{"compound": "amorphous SiO₂ with 4.1 OH/nm²", "system": "tricarbonyl(trimethylenemethane)ruthenium adsorbed on a full inhibitor layer of butanoic acid (bound by nPrCOOH + OH* → C4H7O2* + H2O; 3.4 per nm²), A = 1.45 nm², P = 10 Pa", "method": "transition-state theory on ωB97M-V//r2SCAN+rVV10", "remark": "not checked against measurements; one patch of a glass that a learned potential made; the slab has a lower form; with estimated vibrations", "log10 of the equilibrium fractional coverage of the molecular (non-dissociated) precursor state at 250 °C, ignoring its reactions": -7.2}